Simulation summary

According to PBEsol with a finer k-mesh on r2SCAN+rVV10 geometries, a shorted SrRuO<sub>3</sub>(001)/BaTiO<sub>3</sub>(001)/SrRuO<sub>3</sub>(001) MFM stack (tetragonal P4mm ferroelectric, SrO electrode termination) (thickness 25 cation planes, terminated by TiO<sub>2</sub>, SrRuO<sub>3</sub> in the cubic perovskite structure strained to match the ferroelectric, abrupt junctions, single-domain state) (remark: the same calculation in r2SCAN+rVV10 missed its lab check; a band edge is near the Fermi level in r2SCAN+rVV10, so carriers may spill into the film; includes any change in the interface's bonding) has a change in electron barrier height on polarisation reversal (pointing away from the electrode minus towards it) of 0.82 eV. At the DD-PBE0 level, an interstitial O2 molecule in amorphous Ga-Zn oxide (Ga:Zn = 1:1) (at a site beside a void where it rests at charge 0 as a triplet O2 molecule, with O bonded to no metal, and O bonded to no metal) (remark: a learned potential made the glass; not checked against measurements, and a related check on crystals missed; one site in one model) shows a correlation energy U of 0.15 eV. At the HSE06 on r2SCAN geometries level, an O atom (bonded to 1 In, 1 Ga and 1 Zn; 3.38 Å from the defect) at an O vacancy (charge 0; the missing O was bonded to 1 In, 1 Ga and 1 Zn; nearest metals Zn at 1.4 Å, Ga at 1.7 Å, In at 1.9 Å, Zn at 2.8 Å and Zn at 3.4 Å) in amorphous InGaZnO4 of low density (5.53 g/cm³) (remark: such values missed their lab check; a learned potential made the glass) shows a nuclear quadrupole coupling constant C_Q of ¹⁷O of 5.43 MHz. According to DFT-HSE06, substitutional Se on the S site in freestanding 1T-ZrS<sub>2</sub> monolayer (remark: not checked against measurements) has a neutral formation energy referenced to solid Se and α-S of 0.30 eV. At the DFT-HSE06 level, a phosphorus-for-aluminum substitution (P<sub>Al</sub>) in alpha-aluminum oxide [R-3c, no. 167] (-1 charge state, S = 1/2, symmetry close to C3) shows a net spin magnetization summed over all Al sites of 0.02 electrons, a net spin magnetization summed over all O sites of 0.30 electrons and a net spin magnetization summed over all P sites of 0.68 electrons. At the r2SCAN+rVV10 level, the band of the O-H stretch of hydrogen-bonded OH bonded to Si (the higher in wavenumber of 2 such; one mode per cell) at the reacting site after the step O-H* + SiPh(OMe)3 → O-SiPh(OMe)2* + MeOH on α-cristobalite SiO<sub>2</sub>(101) surface with 4.9 single silanol groups per nm² (in-plane cell area of 1.6 nm²) (remark: the product may have lower forms) shows a d<sub>avg</sub> of the bonds involved in the stretching mode of 0.972 Å, a k<sub>∥</sub> (Cartesian, interatomic, along the bond) of 44.1 eV/Å² and a length of the H···O hydrogen bond of 1.86 Å. According to transition-state theory on optB88-vdW//r2SCAN+rVV10, the reaction Hf(NMe2)4 → C8H23HfN4* + H* (by C-H scission; Hf(NMe2)4 = tetrakis(dimethylamido)hafnium) at a full inhibitor layer of butanethiol (bound by BuSH → C4H9S* + ½ H2; 6.1 per nm²) on clean Co(0001) (surface cell area 1.47 nm², p = 10 Pa) (remark: not checked against measurements; a surface atom is drawn up, over an unknown barrier; from a constrained structure, not a true saddle; the final products' energy is unknown; with estimated vibrations) has a log10 of the net rate per site in s⁻¹ at 150 °C, ignoring competing reactions of -59.2, a log10 of the net rate per site in s⁻¹ at 250 °C, ignoring competing reactions of -48.9 and a log10 of the net rate per site in s⁻¹ at 350 °C, ignoring competing reactions of -41.9. According to RPBE//r2SCAN+rVV10, the reaction RuO4 → RuO3* + O* (dissociative adsorption) on clean Al(111) (A = 1.10 nm² per surface cell) (remark: r2SCAN+rVV10 missed its lab check on barriers; a higher saddle may lie on the way; a lower path may exist; other bonds change too; the saddle covers only a later part of the step) has an activation energy relative to the initial point of the path of 0.84 eV, an energy of the transition state above the separated reactants of -6.54 eV and a reverse activation barrier E<sub>a</sub>(rev) of 1.50 eV. At the r2SCAN + transition-state theory with a kT/h prefactor level, a regular Si-O bond near the interface of HfO2/SiO2 on Si0.75Ge0.25(001) strained to Si (0.5 Å into the amorphous SiO2 from interface 1, the upper (001) face of Si0.75Ge0.25 against SiO2, total charge 0, reaction: Si-O + HF → Si-F + H-O) (remark: one path at one site in one model; not checked against measurements) shows a log₁₀ of the forward reaction rate (s⁻¹) including zero-point energy at 125 °C of 1.7, a log₁₀ of the forward reaction rate (s⁻¹) including zero-point energy at 400 °C of 6.5, a log10 k_−1 (k_−1 in s⁻¹, reverse step, ZPE-corrected) at 125 °C of 4.0 and a log10 k_−1 (k_−1 in s⁻¹, reverse step, ZPE-corrected) at 400 °C of 7.9. At the scalar-relativistic MP2 level, a free pair of neutral manganese and indium atoms (CM-frame energies, classical scattering off the repulsive wall of the lowest electronic state found) (remark: not checked against measurements; less sure, as one determinant describes the pair poorly) shows a σ<sub>m</sub> at 100 eV of 4.37 Å², a σ<sub>m</sub> at 300 eV of 2.68 Å², a σ<sub>m</sub> at 1000 eV of 1.43 Å² and a σ<sub>m</sub> at 3000 eV of 0.762 Å². According to r2SCAN ΔSCF on r2SCAN+rVV10 geometries, a Hf atom (in Cl3Hf; bonded to 3 Cl, and to O and Ru of the surface) of the adsorbed product of the step HfCl4 → HfCl3* + Cl* on Ru(0001), with a quarter layer of O in hcp hollows (2×2) (coverage 0.99 per nm²) (remark: its lab check passed, but had no case like this; its calibration, in a metal, may not carry over; the product may have lower forms; less sure for a transition metal in a compound) has a BE(Hf 4f7/2) relative to the Fermi edge with single-line experimental calibration of 15.61 eV. According to B2GP-PLYP-D3(BJ)//ωB97X-D3(BJ), the gas-phase dissociative ionization e⁻ + InH2(hmds) → InH(hmds) + H⁺ + 2 e⁻ (hmds: bis(trimethylsilyl)amido) (remark: not checked against measurements) has a thermochemical reaction threshold ΔE(0 K) of 16.44 eV. According to r2SCAN+rVV10, the reaction N-H* + Ru(cymene)(chd) → N-Ru(chd)(cymene·H)* (Ru(cymene)(chd) = (1,3-cyclohexadiene)(p-cymene)ruthenium) on a-Si<sub>3</sub>N<sub>4</sub> with an areal density of 4.3 per nm² for NH<sub>2</sub> and 4.3 per nm² for NH (A = 1.16 nm² per cell) (remark: its edge-sharing tetrahedra may be unusually reactive; one patch of a glass that a learned potential made; the slab has a lower form) has a length of the H-C bond created by the reaction, measured in the product of 1.19 Å and a length of the Ru-N bond created by the reaction, measured in the product of 2.13 Å. According to RPBE, Ru at the Mo(110)/α-Al<sub>2</sub>O<sub>3</sub>(0001) coincidence interface with Al-terminated α-Al<sub>2</sub>O<sub>3</sub> (1 solute per 0.77 nm², 11:4 surface unit cell match, twist angle 7.1°, Al<sub>2</sub>O<sub>3</sub> strain 2.4% and -3.9%) (remark: the same calculation in r2SCAN missed its lab check; an idealized interface, with no sites tried inside the Al2O3; the cell's two interfaces act on each other across the thin layer) has a Rice-Wang change in cleavage work per impurity atom (negative when embrittling), impurity left on the Mo side of the cleaved interface of -0.32 eV. According to r2SCAN-D4//ωB97X-D3(BJ), the electron-induced loss of a singly charged oxygen cation from gas-phase MnO<sub>3</sub> leaving neutral MnO<sub>2</sub> and 2 free electrons (remark: not checked against measurements; the double hybrid and the other functionals disagree) has a thermochemical reaction threshold ΔE(0 K) of 18.17 eV. At the CCSD(T)//ωB97X-D3(BJ) level, the gas-phase dissociative electron attachment e⁻ + RuMeCl2 → RuMeCl + Cl⁻ (remark: not checked against measurements; a ground state's spin is unsure) shows a thermochemical reaction threshold ΔE(0 K) of 0.10 eV. At the r2SCAN+rVV10 level, the reaction H* + H* → H2(g) (recombinative desorption) at the two atoms of one dimer (Si-H and Si-H) on otherwise clean Si(001)-2×1 with one Ge atom substituted at the nearest equivalent top-layer site that is not bonded to the site (A = 2.36 nm² per surface cell) (remark: this method missed its lab check on barriers) shows an E<sub>act</sub> of 2.46 eV and a reverse barrier from the adsorbed products of 0.46 eV. At the PBE0-D3(BJ)//ωB97X-D3(BJ) level, the gas-phase dissociative electron attachment e⁻ + Hf(NMe2)2(OH)2 → Hf(NMe2)2(OH)⁻ + OH (remark: not checked against measurements) shows a thermochemical reaction threshold ΔE(0 K) of 5.30 eV. According to DFT-r2SCAN, the negative Frank partial dislocation in indium phosphide [F-43m, no. 216] (partial with b = 1/3⟨111⟩ bounding a (111) stacking fault, ξ ∥ ⟨110⟩, lowest-energy core of those found, dipole supercell with cores 18 Å apart) (remark: not checked against measurements) has a most acute bond angle at the indium core of 90 degrees, a widest bond angle at the indium core of 146 degrees, a minimum relative change in atomic Voronoi volume at the In core, relative to bulk of -6.0 % and a most positive relative deviation of an atom's Voronoi cell volume from its bulk value at the In core of 23.2 %. At the PBE0-D3(BJ)//ωB97X-D3(BJ) level, the gas-phase dissociative electron attachment e⁻ + ZrCl(OMe)3 → ZrCl(OMe)2⁻ + OCH3 (remark: not checked against measurements) shows a thermochemical reaction threshold ΔE(0 K) of 4.23 eV. At the CCSD(T)//ωB97X-D3(BJ) level, the gas-phase dissociative electron attachment e⁻ + SeCl(NMe2) → Se(NMe2) + Cl⁻ (remark: not checked against measurements) shows a thermochemical reaction threshold ΔE(0 K) of -0.97 eV. According to r2SCAN+rVV10//rev-vdW-DF2, HI adsorbed on Si-terminated TiSi(210) (axes b < c < a) (remark: the same calculation in rev-vdW-DF2 missed its lab check) has a binding energy to the surface (negative if bound) of -0.69 eV. At the PBEsol on HSE06 geometries level, interstitial boron (B<sub>i</sub>) in baddeleyite-type hafnia (charge +2, spin 1/2, about C1 symmetry, nucleus: O with 1 B at 1.48 Å and 3 Hf at 2.20 to 2.26 Å, 1.48 Å from the atom with the most spin) (remark: this charge is never the stable one) shows a ¹⁷O isotropic hyperfine coupling constant of -13.0 MHz, an axial component of the ¹⁷O hyperfine tensor, (A∥ − A<sub>iso</sub>)/2 of -5.48 MHz, a nuclear quadrupole coupling constant of ¹⁷O of -2.93 MHz and a ∫(ρ↑ − ρ↓) dV over the atom's Voronoi cell of 0.038 electrons. According to DFT-r2SCAN, an O atom (neighbours Ga at 1.88 Å (which has 5 O), Ga at 1.91 Å (5 O), In at 2.02 Å (5 O); 2.51 Å from the defect) at an O vacancy holding one H (charge -1; as H on metal; the missing O was bonded to 2 In and 2 Ga; nearest metals Ga at 1.9 Å, Ga at 2.4 Å, In at 2.5 Å, In at 2.6 Å and In at 2.7 Å) in amorphous In-Ga oxide (In:Ga = 1:2) (remark: such values missed their lab check; a learned potential made the glass; metals trap two of the electrons, and in HSE06 such forms are almost never as stable as charge +1) has a nuclear quadrupole coupling constant C_Q of ¹⁷O of 5.65 MHz and a quadrupolar asymmetry of 0.07.